Calculations on Gd2Al3Ge4 (Cmce) with DFT-r2SCAN yield an Al–Ge nearest-neighbor distance of 2.51 Å and a Gd–Ge nearest-neighbor distance of 3.06 Å.
With DFT-r2SCAN, we obtain for Sr16Ru15O48 (P-1) a Ru–O nearest-neighbor distance of 1.83 Å and a Sr–O nearest-neighbor distance of 2.47 Å.